Crystal, Symmetry, Case, Method, Result
hexagonal nickel silicide Ni3Si2, P-6m2, -, AM05, D(E) averaged from about 0.2 eV below to about 0.2 eV above EF 0.424 states/eV per atom
orthorhombic titanium vanadium carbide Ti2VC3, Immm, under biaxial strain of -0.5% in the (100) plane, DFT-PBEsol, longest Ti–X distance (X = first-shell neighbor) 2.134 Å; lattice strain perpendicular to the (100) planes 0.272 %